Relaxed structures from a DFT study of these cases:
- a regular Si-Si bond with added H and F near the interface of nitrided SiO2 on Si(001)
- a regular Si-Si bond near the interface of nitrided SiO2 on Si(001)

They can include metastable forms and reference structures, such as a clean host or a free molecule. Learned potentials proposed many of the starting structures, and made any amorphous part.

A periodic cell (FH6N9O79Si169), relaxed in r2SCAN:
264
Lattice="12.1738 0 0 0 12.1738 0 0.1774 0.0424 29.7856" pbc="T T T"
O 0.748 5.768 0.127
O 4.862 9.843 0.166
O 7.218 2.588 0.308
Si 10.697 11.716 0.335
Si 1.615 0.284 0.369
Si 4.035 5.377 0.549
Si 8.767 3.044 0.56
O 1.289 3.409 0.644
Si 10.767 7.879 0.599
Si 6.36 10.361 0.606
Si 5.783 1.91 0.664
Si 8.488 6.991 0.734
Si 3.414 9.275 0.721
Si 0.077 6.336 1.555
Si 9.794 1.253 1.735
Si 1.415 2.204 1.746
Si 10.943 9.871 1.814
Si 4.857 3.66 1.901
Si 8.615 4.959 1.889
Si 3.759 7.285 1.872
Si 7.35 8.642 1.905
Si 6.105 0.031 1.999
Si 2.42 10.931 1.968
Si 11.648 1.833 3.1
Si 10.565 5.433 3.09
Si 1.842 6.748 3.121
Si 8.029 0.607 3.215
Si 3.084 2.963 3.249
Si 6.742 4.315 3.197
Si 5.559 7.911 3.241
Si 9.167 9.278 3.25
Si 0.598 10.295 3.247
Si 4.244 11.632 3.297
Si 9.862 7.319 4.447
Si 0.039 0.018 4.531
Si 7.383 2.465 4.531
Si 11.062 3.64 4.521
Si 2.435 4.875 4.484
Si 6.153 6.097 4.598
Si 1.255 8.497 4.586
Si 4.901 9.751 4.569
Si 3.705 1.237 4.683
Si 8.58 11.021 4.662
Si 5.578 1.846 5.943
Si 9.213 3.067 5.887
Si 0.67 4.265 5.912
Si 4.277 5.478 5.879
Si 8.033 6.71 5.867
Si 11.608 7.906 5.922
Si 3.09 9.125 5.927
Si 6.725 10.369 5.941
Si 1.842 0.613 5.95
Si 10.433 11.603 5.96
Si 6.144 0.013 7.308
Si 9.809 1.257 7.286
Si 1.269 2.457 7.295
Si 4.92 3.672 7.267
Si 8.608 4.893 7.258
Si 0.056 6.086 7.279
Si 3.699 7.292 7.274
Si 7.382 8.522 7.253
Si 11.026 9.743 7.286
Si 2.479 10.952 7.283
Si 7.989 0.614 8.637
Si 3.105 3.054 8.647
Si 6.756 4.288 8.608
Si 10.416 5.496 8.644
Si 1.883 6.687 8.649
Si 5.546 7.905 8.614
Si 9.189 9.138 8.636
Si 4.303 11.573 8.643
Si 11.624 1.857 8.657
Si 0.678 10.333 8.652
Si 3.694 1.222 10.002
Si 7.374 2.452 9.961
Si 11.035 3.688 10.009
Si 2.519 4.88 10.031
Si 6.145 6.093 9.995
Si 9.794 7.315 10.01
Si 1.279 8.507 10.016
Si 4.918 9.731 9.983
Si 8.586 10.957 10
Si 0.068 12.177 9.982
Si 5.546 1.838 11.309
Si 9.197 3.073 11.324
Si 6.743 10.342 11.339
Si 10.431 11.558 11.337
Si 1.872 0.601 11.371
Si 0.691 4.266 11.383
Si 4.344 5.515 11.409
Si 7.963 6.676 11.359
Si 11.619 7.926 11.375
Si 3.105 9.111 11.376
Si 9.846 1.245 12.633
Si 1.305 2.431 12.742
Si 5.011 3.655 12.699
Si 8.58 4.853 12.735
Si 12.244 6.101 12.724
Si 7.319 8.494 12.693
Si 11.007 9.754 12.743
Si 2.447 10.924 12.726
Si 6.118 12.185 12.665
Si 3.722 7.342 12.815
Si 8.001 0.655 13.912
Si 3.201 3.041 14.025
Si 9.144 9.083 14.016
Si 4.281 11.548 14.032
Si 11.625 1.815 14.078
Si 10.429 5.444 14.059
Si 1.847 6.719 14.135
Si 6.803 4.21 14.15
Si 5.572 7.952 14.19
Si 0.641 10.329 14.16
Si 8.455 10.962 15.223
Si 3.773 1.212 15.385
Si 2.563 4.842 15.368
Si 9.786 7.258 15.367
Si 7.513 2.36 15.464
Si 11.083 3.669 15.45
Si 6.177 6.031 15.505
Si 4.95 9.862 15.539
Si 12.219 12.183 15.503
Si 1.193 8.505 15.583
H 9.479 0.965 16.511
Si 5.782 1.273 16.624
Si 10.154 11.745 16.57
Si 1.869 0.916 16.743
Si 0.908 3.89 16.691
Si 4.191 5.819 16.745
Si 7.929 6.967 16.733
Si 6.598 11.201 16.676
Si 3.185 8.883 16.803
Si 9.458 2.793 16.891
Si 11.387 8.049 16.863
H 10.817 9.428 16.868
O 3.718 7.356 17.04
O 7.277 8.499 17.015
O 1.408 2.416 17.241
F 10.61 2.168 17.911
H 5.57 1.767 18.011
O 0.731 4.893 17.963
O 2.305 12.162 18.026
O 8.645 3.575 18.126
O 4.237 5.172 18.249
N 9.952 11.252 18.224
N 7.184 10.821 18.338
N 3.008 9.5 18.438
O 0.407 10.448 18.387
Si 7.05 9.111 18.519
Si 1.943 10.793 18.822
Si 8.383 6.666 19.029
O 5.567 8.744 19.014
Si 8.474 11.721 19.043
O 8.237 1.179 19.129
Si 11.173 7.466 19.238
Si 11.194 10.556 19.22
O 8.113 8.265 19.427
Si 8.282 2.781 19.507
Si 0.829 5.228 19.539
O 7.136 5.798 19.569
Si 4.074 8.757 19.604
N 9.936 6.21 19.665
O 0.414 6.798 19.716
Si 3.794 5.614 19.754
O 3.696 7.219 19.948
O 6.807 3.243 20.036
O 2.327 4.998 20.092
N 10.948 9.01 20.06
O 11.869 4.35 20.29
O 1.947 11.022 20.421
O 11.318 11.705 20.373
Si 6.507 4.738 20.608
O 8.72 11.26 20.581
Si 10.349 4.806 20.69
O 4.915 4.973 20.734
N 9.354 3.327 20.776
O 4.054 9.645 20.966
Si 10.065 11.709 21.403
Si 2.909 10.577 21.643
Si 10.705 9.022 21.793
O 7.326 5.028 21.98
O 9.841 0.932 22.085
O 10.477 5.36 22.233
Si 9.286 2.424 22.291
O 9.404 8.186 22.259
O 3.455 11.945 22.304
O 10.425 10.511 22.402
O 12.012 8.498 22.595
O 2.166 9.693 22.76
O 7.822 2.244 23.009
O 5.831 0.504 23.084
O 10.342 3.038 23.332
Si 7.03 5.665 23.431
Si 10.968 4.509 23.526
O 5.433 5.553 23.501
Si 4.292 0.318 23.559
O 0.402 4.443 23.609
O 7.423 7.227 23.599
Si 0.936 9.114 23.615
Si 8.735 8.178 23.745
Si 6.974 1.237 23.975
O 2.877 5.244 24.01
O 3.839 1.772 24.153
O 8.381 9.666 24.307
O 7.922 0.095 24.565
O 7.767 4.78 24.572
O 1.401 7.915 24.593
O 0.371 10.295 24.552
Si 1.551 4.641 24.717
Si 4.345 5.437 24.656
H 9.669 7.557 24.678
O 4.143 11.393 24.742
O 10.355 5.059 24.913
O 10.289 11.464 25.079
O 6.174 1.968 25.225
Si 8.732 11.014 25.15
Si 4.615 2.46 25.433
O 1.86 3.292 25.549
O 4.638 4.081 25.496
O 4.479 6.789 25.534
Si 8.97 4.645 25.655
Si 11.661 10.927 25.733
O 1.077 5.653 25.863
O 5.348 9.385 25.897
Si 0.877 7.226 25.962
Si 4.347 10.65 26.146
O 11.48 7.436 26.236
O 9.06 3.144 26.257
Si 5.246 7.861 26.479
O 0.355 12.055 26.491
O 2.965 10.005 26.718
O 8.363 10.776 26.704
O 6.723 7.348 26.805
N 3.762 2.041 26.895
O 8.717 5.654 26.872
O 11.25 9.882 26.89
Si 2.28 2.931 27.074
O 1.684 7.78 27.233
O 4.849 11.745 27.248
O 9.196 8.206 27.263
Si 10.796 8.41 27.322
O 10.794 1.483 27.48
Si 8.135 7.011 27.496
Si 9.394 2.267 27.587
O 1.148 2.022 27.744
Si 2.85 8.742 27.739
Si 12.241 0.842 27.766
H 7.263 1.35 27.789
O 4.284 7.967 27.783
N 8.229 1.053 27.856
Si 4.205 0.845 28.045
O 2.335 4.245 28.047
Si 8.439 11.553 28.123
O 9.54 3.312 28.837
O 11.335 8.108 28.801
O 9.859 11.325 28.898
O 2.945 0.407 28.97
O 5.343 1.481 29.005
O 7.291 10.851 29.023
O 7.921 6.796 29.069
H 5.12 5.617 29.173
O 2.544 9.192 29.247
N 0.211 0.1 29.346
Si 2.092 4.697 29.604

A periodic cell (FH6N9O79Si169), relaxed in r2SCAN:
264
Lattice="12.1738 0 0 0 12.1738 0 0.1774 0.0424 29.7856" pbc="T T T"
O 0.748 5.768 0.131
O 4.861 9.85 0.168
O 7.213 2.595 0.303
Si 10.695 11.725 0.335
Si 1.611 0.29 0.369
Si 4.036 5.387 0.55
Si 8.762 3.052 0.552
O 1.297 3.41 0.635
Si 10.771 7.88 0.597
Si 6.358 10.368 0.61
Si 5.78 1.915 0.663
Si 8.49 6.996 0.727
Si 3.417 9.279 0.725
Si 0.078 6.34 1.558
Si 9.792 1.265 1.731
Si 1.413 2.213 1.746
Si 10.944 9.878 1.807
Si 4.855 3.667 1.899
Si 8.613 4.966 1.884
Si 3.759 7.292 1.876
Si 7.348 8.647 1.898
Si 6.103 0.04 2.002
Si 2.418 10.939 1.966
Si 11.643 1.849 3.097
Si 10.562 5.443 3.088
Si 1.841 6.76 3.123
Si 8.026 0.624 3.214
Si 3.08 2.977 3.25
Si 6.738 4.329 3.195
Si 5.559 7.924 3.242
Si 9.164 9.291 3.24
Si 0.594 10.308 3.244
Si 4.239 11.649 3.299
Si 9.856 7.334 4.437
Si 0.037 0.035 4.526
Si 7.379 2.482 4.531
Si 11.057 3.654 4.521
Si 2.432 4.89 4.486
Si 6.149 6.112 4.598
Si 1.252 8.513 4.584
Si 4.898 9.768 4.566
Si 3.702 1.255 4.688
Si 8.579 11.036 4.655
Si 5.575 1.872 5.949
Si 9.207 3.087 5.887
Si 0.663 4.284 5.911
Si 4.271 5.499 5.881
Si 8.029 6.73 5.863
Si 11.597 7.929 5.911
Si 3.086 9.144 5.925
Si 6.722 10.392 5.935
Si 1.837 0.63 5.951
Si 10.429 11.623 5.954
Si 7.38 8.546 7.244
Si 6.141 0.035 7.305
Si 9.805 1.277 7.283
Si 1.263 2.477 7.293
Si 4.919 3.703 7.277
Si 8.601 4.916 7.257
Si 12.211 6.112 7.266
Si 3.693 7.314 7.275
Si 11.021 9.765 7.279
Si 2.473 10.968 7.284
Si 7.984 0.64 8.634
Si 3.097 3.079 8.646
Si 6.755 4.329 8.622
Si 10.405 5.523 8.641
Si 1.857 6.723 8.632
Si 5.547 7.931 8.607
Si 9.184 9.166 8.628
Si 4.3 11.592 8.64
Si 11.617 1.88 8.655
Si 0.667 10.354 8.653
Si 0.059 0.027 9.981
Si 3.686 1.241 9.995
Si 7.366 2.48 9.958
Si 11.025 3.714 10.002
Si 2.485 4.918 10.002
Si 6.154 6.146 10.015
Si 9.786 7.348 10.004
Si 1.262 8.53 10.023
Si 4.923 9.752 9.98
Si 8.583 10.984 9.995
Si 5.536 1.859 11.3
Si 9.187 3.108 11.318
Si 6.746 10.371 11.34
Si 10.421 11.586 11.34
Si 1.865 0.621 11.368
Si 0.677 4.292 11.377
Si 4.301 5.575 11.361
Si 7.976 6.758 11.397
Si 11.596 7.945 11.384
Si 3.104 9.134 11.361
Si 9.827 1.279 12.629
Si 4.925 3.705 12.615
Si 6.117 0.032 12.664
Si 1.285 2.451 12.734
Si 8.578 4.897 12.723
Si 12.223 6.114 12.732
Si 10.996 9.782 12.749
Si 2.46 10.941 12.712
Si 3.719 7.377 12.811
Si 7.362 8.593 12.766
Si 7.982 0.708 13.92
Si 3.18 3.06 14.01
Si 6.684 4.338 14.013
Si 4.286 11.568 14.03
Si 11.617 1.805 14.072
Si 10.417 5.45 14.093
Si 1.84 6.736 14.126
Si 9.175 9.247 14.141
Si 0.659 10.31 14.124
Si 5.569 8.015 14.191
Si 7.248 2.49 15.286
Si 3.762 1.229 15.369
Si 2.518 4.846 15.354
Si 9.8 7.309 15.37
Si 8.608 11.217 15.418
Si 11.034 3.618 15.483
Si 6.147 6.081 15.476
Si 12.264 12.146 15.454
Si 1.203 8.511 15.583
Si 4.973 9.91 15.558
Si 5.736 1.304 16.634
H 9.229 1.299 16.645
Si 9.118 2.833 16.589
Si 1.873 0.894 16.705
Si 0.884 3.858 16.702
Si 4.165 5.823 16.719
Si 7.937 6.971 16.708
Si 6.635 11.245 16.722
Si 3.2 8.898 16.804
Si 11.414 8.031 16.888
H 10.853 9.403 16.91
Si 10.392 12.024 16.88
O 3.712 7.361 17.029
O 7.259 8.485 17.015
O 1.423 2.395 17.224
F 11.069 1.115 17.747
H 5.551 1.897 17.986
O 0.742 4.86 17.976
O 2.299 12.123 17.983
O 8.863 3.38 18.127
O 4.229 5.16 18.214
N 9.933 11.081 18.284
O 0.409 10.408 18.438
N 7.148 10.785 18.391
Si 7.032 9.07 18.527
N 3.013 9.479 18.451
Si 1.95 10.78 18.824
Si 8.409 6.633 19.004
O 5.559 8.678 19.029
Si 8.482 11.601 19.104
O 8.296 1.067 19.191
Si 11.201 7.41 19.262
Si 11.204 10.472 19.29
O 8.113 8.222 19.42
Si 8.366 2.667 19.509
O 7.171 5.732 19.508
Si 0.853 5.174 19.555
Si 4.064 8.713 19.615
Si 3.812 5.568 19.736
N 9.953 6.154 19.656
O 0.438 6.74 19.751
O 6.884 3.188 19.97
O 3.691 7.169 19.955
O 2.355 4.932 20.09
N 10.977 8.931 20.119
O 11.889 4.291 20.294
O 1.979 11.041 20.416
O 11.317 11.637 20.43
Si 6.55 4.674 20.553
Si 10.368 4.75 20.689
O 4.956 4.901 20.673
O 8.716 11.155 20.651
N 9.398 3.253 20.787
O 4.044 9.6 20.979
Si 10.062 11.63 21.458
Si 2.92 10.568 21.642
Si 10.727 8.949 21.848
O 7.342 4.987 21.938
O 9.833 0.861 22.128
O 10.485 5.311 22.227
Si 9.312 2.368 22.313
O 9.423 8.117 22.303
O 3.482 11.929 22.302
O 10.445 10.439 22.457
O 12.033 8.432 22.655
O 2.152 9.703 22.757
O 7.844 2.222 23.03
O 5.844 0.491 23.093
O 10.378 2.99 23.341
Si 7.029 5.629 23.388
Si 10.986 4.471 23.524
O 5.433 5.487 23.462
Si 4.304 0.309 23.563
O 0.42 4.423 23.6
O 7.383 7.203 23.557
Si 0.959 9.098 23.642
Si 8.703 8.132 23.765
Si 6.986 1.218 23.99
O 2.886 5.24 24.012
O 3.851 1.766 24.151
O 8.372 9.63 24.32
O 7.783 4.771 24.538
O 7.923 0.064 24.576
Si 4.364 5.419 24.64
O 1.469 7.918 24.62
O 0.381 10.271 24.579
Si 1.561 4.632 24.714
H 9.585 7.487 24.73
O 4.139 11.391 24.748
O 10.369 5.03 24.906
O 10.287 11.426 25.088
O 6.183 1.952 25.236
Si 8.729 10.98 25.161
Si 4.623 2.45 25.436
O 1.872 3.287 25.547
O 4.65 4.072 25.498
O 4.526 6.78 25.499
Si 8.972 4.635 25.637
Si 11.666 10.915 25.749
O 1.071 5.643 25.854
O 5.354 9.384 25.89
Si 0.901 7.219 25.966
Si 4.346 10.642 26.148
O 9.049 3.137 26.246
O 11.504 7.459 26.214
Si 5.265 7.857 26.461
O 0.352 12.063 26.488
O 2.968 9.985 26.717
O 8.361 10.755 26.716
O 8.719 5.649 26.848
O 6.747 7.361 26.794
N 3.766 2.035 26.895
O 11.268 9.889 26.926
Si 2.286 2.931 27.074
O 1.7 7.746 27.254
O 9.22 8.196 27.263
Si 10.818 8.406 27.325
O 4.843 11.736 27.254
O 10.792 1.49 27.478
Si 8.152 7.007 27.485
Si 9.388 2.266 27.58
O 1.148 2.027 27.742
Si 2.865 8.721 27.739
Si 12.239 0.849 27.763
N 8.226 1.048 27.847
H 7.26 1.344 27.774
O 4.299 7.946 27.764
Si 4.203 0.84 28.047
O 2.342 4.248 28.044
Si 8.437 11.551 28.124
O 9.529 3.317 28.827
O 11.354 8.079 28.8
O 9.857 11.332 28.901
O 2.941 0.41 28.971
O 5.341 1.477 29.006
O 7.288 10.86 29.028
O 7.935 6.787 29.058
H 5.125 5.629 29.177
O 2.559 9.18 29.244
N 0.208 0.109 29.345
Si 2.095 4.703 29.6

A periodic cell (FH6N9O79Si169), relaxed in r2SCAN:
264
Lattice="12.1738 0 0 0 12.1738 0 0.1774 0.0424 29.7856" pbc="T T T"
O 0.746 5.766 0.129
O 4.862 9.845 0.169
O 7.217 2.59 0.306
Si 10.697 11.719 0.338
Si 1.614 0.284 0.371
Si 4.036 5.381 0.548
Si 8.765 3.047 0.558
O 1.291 3.408 0.639
Si 10.77 7.878 0.6
Si 6.36 10.363 0.609
Si 5.783 1.911 0.664
Si 8.49 6.993 0.733
Si 3.416 9.276 0.724
Si 0.076 6.335 1.557
Si 9.792 1.256 1.733
Si 1.414 2.206 1.744
Si 10.941 9.872 1.812
Si 4.856 3.662 1.897
Si 8.614 4.96 1.887
Si 3.759 7.286 1.872
Si 7.349 8.642 1.904
Si 6.103 0.033 2
Si 2.417 10.93 1.967
Si 11.645 1.837 3.096
Si 10.563 5.434 3.09
Si 1.84 6.749 3.12
Si 8.027 0.609 3.213
Si 3.082 2.966 3.244
Si 6.739 4.317 3.194
Si 5.558 7.912 3.24
Si 9.164 9.28 3.248
Si 0.593 10.297 3.245
Si 4.24 11.633 3.294
Si 9.857 7.321 4.444
Si 0.034 0.022 4.525
Si 7.379 2.466 4.527
Si 11.058 3.641 4.519
Si 2.431 4.877 4.48
Si 6.15 6.098 4.595
Si 1.25 8.499 4.582
Si 4.896 9.752 4.565
Si 3.699 1.239 4.676
Si 8.574 11.023 4.659
Si 1.837 0.619 5.941
Si 5.572 1.844 5.934
Si 9.209 3.069 5.881
Si 0.666 4.267 5.908
Si 4.272 5.478 5.873
Si 8.027 6.713 5.865
Si 11.602 7.91 5.918
Si 3.083 9.127 5.921
Si 6.718 10.373 5.937
Si 10.428 11.608 5.954
Si 7.372 8.526 7.247
Si 6.134 0.016 7.305
Si 9.802 1.26 7.282
Si 1.262 2.459 7.29
Si 4.909 3.668 7.256
Si 8.601 4.893 7.252
Si 0.049 6.088 7.271
Si 3.691 7.293 7.265
Si 11.02 9.749 7.279
Si 2.474 10.959 7.27
Si 7.981 0.616 8.63
Si 3.098 3.052 8.642
Si 6.744 4.28 8.591
Si 10.41 5.496 8.635
Si 1.876 6.688 8.639
Si 5.532 7.91 8.605
Si 9.181 9.145 8.626
Si 0.675 10.345 8.637
Si 4.29 11.579 8.64
Si 11.616 1.86 8.651
Si 3.679 1.224 10.007
Si 7.362 2.452 9.954
Si 11.025 3.69 10.004
Si 2.504 4.876 10.021
Si 6.124 6.084 9.967
Si 9.787 7.321 9.991
Si 1.281 8.52 9.992
Si 4.904 9.737 9.977
Si 8.577 10.961 9.995
Si 0.061 12.182 9.975
Si 5.538 1.834 11.306
Si 9.184 3.075 11.315
Si 7.945 6.665 11.315
Si 11.623 7.944 11.338
Si 6.73 10.346 11.33
Si 10.425 11.565 11.33
Si 1.851 0.61 11.381
Si 0.679 4.264 11.381
Si 4.327 5.517 11.392
Si 3.091 9.122 11.374
Si 9.833 1.249 12.627
Si 7.289 8.467 12.646
Si 4.989 3.657 12.679
Si 8.569 4.866 12.709
Si 0.08 6.132 12.682
Si 11.002 9.752 12.722
Si 2.425 10.932 12.732
Si 6.113 12.184 12.672
Si 1.271 2.433 12.768
Si 3.714 7.345 12.802
Si 8.012 0.632 13.919
Si 9.126 9.03 13.94
Si 3.19 3.039 14.021
Si 10.436 5.493 13.995
Si 4.266 11.553 14.034
Si 11.571 1.836 14.115
Si 6.782 4.225 14.113
Si 1.842 6.727 14.122
Si 5.562 7.953 14.176
Si 0.609 10.345 14.169
Si 8.424 10.858 15.157
Si 9.782 7.262 15.346
Si 3.756 1.216 15.394
Si 7.509 2.395 15.418
Si 11.07 3.773 15.42
Si 2.567 4.849 15.355
Si 6.173 6.035 15.489
Si 4.938 9.859 15.531
Si 12.142 12.181 15.54
Si 1.192 8.511 15.577
Si 5.795 1.27 16.597
Si 10.098 11.515 16.609
Si 1.828 0.911 16.735
Si 0.901 3.909 16.667
Si 4.194 5.822 16.735
Si 7.932 6.963 16.72
Si 6.596 11.186 16.65
F 9.067 0.652 16.801
Si 9.413 2.95 16.825
Si 11.386 8.053 16.848
Si 3.184 8.884 16.8
H 10.852 9.457 16.791
O 3.716 7.355 17.038
O 7.277 8.492 17.008
O 1.345 2.414 17.219
H 10.467 2.125 17.503
H 5.608 1.748 17.995
O 0.737 4.895 17.953
O 2.269 12.163 18.022
O 8.707 3.618 18.184
O 4.247 5.169 18.236
N 7.204 10.83 18.316
N 9.966 11.12 18.284
N 3.029 9.507 18.436
O 0.419 10.398 18.427
Si 7.069 9.118 18.51
Si 1.952 10.788 18.827
Si 8.394 6.664 19.02
O 5.591 8.755 19.025
Si 8.497 11.707 19.062
O 8.297 1.172 19.225
Si 11.176 7.457 19.255
Si 11.219 10.5 19.282
O 8.14 8.269 19.408
Si 8.316 2.777 19.533
Si 0.842 5.224 19.529
O 7.136 5.816 19.565
Si 4.092 8.76 19.603
Si 3.808 5.613 19.743
N 9.944 6.202 19.669
O 0.426 6.792 19.703
O 3.714 7.218 19.936
O 6.835 3.251 20.035
O 2.34 4.996 20.08
N 10.974 8.97 20.119
O 11.88 4.345 20.278
O 1.968 11.033 20.423
O 11.319 11.679 20.407
Si 6.521 4.744 20.601
O 8.714 11.231 20.607
Si 10.364 4.802 20.699
O 4.927 4.968 20.723
N 9.383 3.32 20.801
O 4.06 9.637 20.972
Si 10.056 11.681 21.431
Si 2.921 10.576 21.647
Si 10.712 8.99 21.842
O 7.339 5.039 21.973
O 9.848 0.911 22.108
O 10.502 5.356 22.239
Si 9.305 2.409 22.31
O 9.409 8.155 22.298
O 3.471 11.942 22.309
O 10.423 10.485 22.432
O 12.016 8.473 22.651
O 2.164 9.696 22.759
O 7.838 2.243 23.025
O 5.843 0.503 23.094
O 10.363 3.028 23.347
Si 7.032 5.66 23.428
Si 10.985 4.502 23.534
O 5.437 5.519 23.497
Si 4.303 0.318 23.565
O 0.418 4.436 23.61
O 7.394 7.23 23.605
Si 0.955 9.112 23.64
Si 8.715 8.165 23.773
Si 6.985 1.237 23.987
O 2.885 5.242 24.02
O 3.849 1.772 24.158
O 8.376 9.661 24.32
O 7.931 0.092 24.575
O 7.783 4.784 24.566
O 1.445 7.922 24.616
O 0.389 10.294 24.573
Si 1.56 4.637 24.724
Si 4.356 5.429 24.661
H 9.624 7.533 24.722
O 4.147 11.394 24.747
O 10.37 5.057 24.918
O 10.295 11.45 25.088
O 6.182 1.966 25.236
Si 8.737 11.008 25.16
Si 4.622 2.457 25.442
O 4.643 4.079 25.512
O 4.503 6.786 25.527
O 1.866 3.288 25.554
Si 8.98 4.647 25.654
Si 11.67 10.926 25.746
O 1.077 5.649 25.865
O 5.356 9.386 25.895
Si 0.894 7.224 25.97
Si 4.351 10.646 26.148
O 11.498 7.452 26.229
O 9.063 3.145 26.256
Si 5.261 7.862 26.476
O 0.36 12.064 26.495
O 2.97 9.993 26.715
O 8.366 10.771 26.713
O 6.741 7.356 26.802
N 3.765 2.035 26.899
O 8.727 5.655 26.87
O 11.264 9.889 26.912
Si 2.285 2.93 27.079
O 1.698 7.76 27.251
O 9.213 8.206 27.27
Si 10.812 8.412 27.328
O 4.849 11.738 27.254
O 10.796 1.487 27.484
Si 8.148 7.013 27.496
Si 9.395 2.269 27.587
Si 2.862 8.733 27.741
Si 12.243 0.847 27.771
H 7.264 1.352 27.788
O 1.151 2.027 27.753
O 4.298 7.962 27.78
N 8.23 1.054 27.855
Si 4.205 0.839 28.049
O 2.342 4.247 28.047
Si 8.44 11.555 28.127
O 9.538 3.316 28.836
O 11.35 8.096 28.804
O 9.859 11.328 28.902
O 2.945 0.404 28.973
O 5.345 1.476 29.007
O 7.291 10.856 29.027
O 7.926 6.795 29.067
H 5.12 5.622 29.172
O 2.552 9.19 29.246
N 0.21 0.103 29.35
Si 2.093 4.699 29.603
